| Crystal | Symmetry | Case | Method | Remark | Result |
|---|---|---|---|---|---|
| BiCu | P63/mmc | - | DFT (PBEsol) | doubtful | density of states N(E) averaged over approximately EF ± 0.4 eV 0.414 states/eV per atom |
| GeSiO4 | Cmmm, no. 65 | substitutional nitrogen on the oxygen site (next to 1 Ge and 2 Si), doped with 6.25% nitrogen and biaxially strained by +2% in the (001) plane (tetragonal {001}) | DFT (PBEsol) | doubtful | maximum spin magnetic moment on a single atom 0.295 μ_B |
| Mo3Re | P4/mmm, no. 123 | - | DFT-LDA | - | compression modulus 324 GPa |
| (001)-oriented diamond-cubic Ge surface | Fd-3m, no. 227 | film thickness: 4.3 Å, termination: H | revPBE+D3(BJ) | - | IP 5.34 eV |
| Li4Na2HgPb | P4/mmm | - | PET-OMat-S (machine-learned potential) | doubtful: the cell and its end members may not have kept one structure | formation energy referenced to the Fm-3m phases of Li2NaPb and Li2NaHg 5.461 meV per atom |
| (11-20)-oriented CdZnS2 surface | P3m1, no. 156 | 4.0 Å thick | GLLB-SC | - | calculated bandgap energy 4.65 eV |
| SnGeSi6 | P-42m, no. 111 | neutral antisite silicon on the germanium sublattice, relative to the pure elements, supercell of 32 atoms | DFT-LDA | doubtful: it includes the strain energy of another functional's geometry | energy of formation 0.04 eV |
| Bi2Te3 | R-3m, no. 166 | neutral lithium interstitial, +1% biaxial (0001) strain, 35-atom supercell, Bi-rich conditions | SevenNet-0+D3(BJ) (machine-learned potential) | - | energy of formation -1.22 eV |